Simulation summary

## Sc2RuCo (space group P4/mmm), (110) surface, 4.4 Å film
HISS results
remark: doubtful: it includes the strain energy of another functional's geometry
surface energy per unit area: 1.60 J/m^2

## MnCo2Al (space group P4/mmm), neutral Co-on-Al antisite, 32-atom cell, from the pure elements
DFT-r2SCAN results
E_form: 0.86 eV

## NaLi2AgI4 (space group I-42m), (100) surface, 16.5 Å film
DFT-r2SCAN results
VBM depth below vacuum: 6.22 eV

## FeSb2 (010) (space group Pnnm, no. 58), film 16.1 angstroms in thickness
DFT-r2SCAN results
remark: doubtful: it includes the strain energy of another functional's geometry
surface energy per unit area: 1.11 J/m^2

## ordered Mg0.75Cd0.25B2 (space group P6/mmm, no. 191)
DFT-HSE06 results
calculated bandgap energy: 0.00 eV

## CdTa5S12 (space group P-62m, no. 189), short dopant–dopant distance
DFT-r2SCAN results
remark: doubtful: it includes the strain energy of another functional's geometry
pair interaction energy E_int (negative values indicate attraction): 0.788 eV

## CuK4CsO2Se (space group P4/mmm, no. 123)
r2SCAN+D3(BJ) results
calculated max. energy gap near EF: 1.472 eV
calculated energy of the lowest unoccupied state relative to the highest occupied state: 1.472 eV

## ordered Hf0.5Zr0.5TaGe (space group I4mm, no. 107), neutral Zr vacancy, periodic cell with 30 atoms
DFT-r2SCAN results
mean radial displacement of the defect's first coordination shell (positive outward): -0.042 Å
largest host-atom relaxation distance: 0.043 Å

## MoTa2 (space group I4/mmm, no. 139), neutral H interstitial, periodic cell with 27 atoms
DFT-HSE06 results
density of states within about 0.4 eV of the Fermi energy: 0.729 states/eV per atom

## V3C2 (010) (space group Cmcm, no. 63), film 9.3 angstroms in thickness
PET-OMat-S (machine-learned potential) results
surface energy per unit area: 3.49 J/m^2

## BeZn3Se4 (space group I-42m), (100) surface, 8.3 Å film
DFT-HSE06 results
surface energy per unit area: 1.11 J/m^2

## SrMg11Ni (space group P-1), neutral N interstitial, 26-atom cell
DFT-r2SCAN results
largest host-atom relaxation distance: 0.176 Å